We ran DFT (LDA) on tetragonal HfNi4Zn2Ge (space group P4/mmm) and found that its electronic DOS in a window of about ±0.2 eV centered on the Fermi energy is 0.596 states/eV per atom.

We ran DFT-PBEsol on cubic Mn2FeSi (space group F-43m) (remark: doubtful) and found that its electronic DOS in a window of about ±0.2 eV centered on the Fermi energy is 0.385 states/eV per atom, its mean Fermi velocity ⟨v_F⟩ is 1.563 10⁵ m/s, its electron spin polarization in an energy window around E_F is 59.06 %, its largest atomic spin magnetic moment is 2.192 Bohr magnetons, its VRH shear modulus G is 143.8 GPa and its modulus of elasticity (Hill average) is 363.0 GPa.

When tetragonal SrY3Mg4 (space group P4/mmm) is calculated with DFT-PBEsol, the electronic DOS in a window of about ±0.2 eV centered on the Fermi energy is 1.219 states/eV per atom, the VRH shear modulus G is 18.59 GPa, the modulus of elasticity (Hill average) is 47.58 GPa, the elastic tensor component C11 is 75.60 GPa, the elastic tensor component C12 is 1.44 GPa and the elastic tensor component C13 is 30.58 GPa.

We ran WC on cubic CoCuAs (space group F-43m) and found that its electronic DOS in a window of about ±0.2 eV centered on the Fermi energy is 0.885 states/eV per atom and its mean Fermi velocity ⟨v_F⟩ is 4.246 10⁵ m/s.